First-principles data

Crystal	Case	Functional	Remark	Decadic logarithm of the rate coefficient in s⁻¹ for reaction out of the adsorbed state at 250 °C
bare W(110)	reaction HfCp(NMe2)3 → Hf(C5H5)(NMe2)2* + NMe2* (HfCp(NMe2)3 = (cyclopentadienyl)tris(dimethylamido)hafnium) at a full inhibitor layer of ethanethiol (bound by EtSH → C2H5S* + ½ H2; 6.1 per nm²), 1.48 nm² cell, gas at 10 Pa	transition-state theory on rev-vdW-DF2//r²SCAN+rVV10	not checked against measurements; from a constrained structure, not a true saddle; with estimated vibrations	-45.6